First-principles data

When the gas-phase reaction HfCpCl3 + SiH3NHSiH3 → Hf(N(SiH3)2)CpCl2 + HCl (second reactant: a molecular model of an imide bridge; surface modeled: silicon nitride) is calculated with transition-state theory with Eckart tunneling on r2SCAN-D4//ωB97X-D3(BJ) (remark: not checked against measurements), the decadic logarithm of the reaction rate constant in cm³ per molecule per second at 100 °C in the high-pressure limit is -26.5, the decadic logarithm of the reaction rate constant in cm³ per molecule per second at 200 °C in the high-pressure limit is -24.4, the decadic logarithm of the reaction rate constant in cm³ per molecule per second at 300 °C in the high-pressure limit is -23.0 and the decadic logarithm of the reaction rate constant in cm³ per molecule per second at 400 °C in the high-pressure limit is -22.0.
When the Al(CH3)2 + CH3Cl abstraction channel of the gas-phase Al(CH3)2Cl + CH3 reaction is calculated with transition-state theory with Eckart tunneling on CCSD(T)//ωB97X-D3(BJ) (remark: this method's rates of abstraction were about tenfold off measurements), the decadic logarithm of the reaction rate constant in cm³ per molecule per second at 100 °C in the high-pressure limit is -35.7, the decadic logarithm of the reaction rate constant in cm³ per molecule per second at 200 °C in the high-pressure limit is -30.8, the decadic logarithm of the reaction rate constant in cm³ per molecule per second at 300 °C in the high-pressure limit is -27.7 and the decadic logarithm of the reaction rate constant in cm³ per molecule per second at 400 °C in the high-pressure limit is -25.4.
We ran transition-state theory with Eckart tunneling on PW6B95-D3(BJ)//ωB97X-D3(BJ) on the vapor-phase ligand metathesis of TaCl5 with SiH(CH3)3 giving TaHCl4 and SiCl(CH3)3 (remark: not checked against measurements) and found that its decadic logarithm of the reaction rate constant in cm³ per molecule per second at 100 °C in the high-pressure limit is -21.3, its decadic logarithm of the reaction rate constant in cm³ per molecule per second at 200 °C in the high-pressure limit is -19.9, its decadic logarithm of the reaction rate constant in cm³ per molecule per second at 300 °C in the high-pressure limit is -19.0 and its decadic logarithm of the reaction rate constant in cm³ per molecule per second at 400 °C in the high-pressure limit is -18.3.
When the gas-phase oxidative addition of H2O to Co(CO)2(NO) to form CoH(OH)(CO)2(NO) is calculated with transition-state theory with Eckart tunneling on ωB97M-V//ωB97X-D3(BJ) (remark: this method missed its lab check on rates; spin-contaminated; may be far slower at low pressure), the decadic logarithm of the reaction rate constant in cm³ per molecule per second at 100 °C in the high-pressure limit is -33.5, the decadic logarithm of the reaction rate constant in cm³ per molecule per second at 200 °C in the high-pressure limit is -29.2, the decadic logarithm of the reaction rate constant in cm³ per molecule per second at 300 °C in the high-pressure limit is -26.4 and the decadic logarithm of the reaction rate constant in cm³ per molecule per second at 400 °C in the high-pressure limit is -24.3.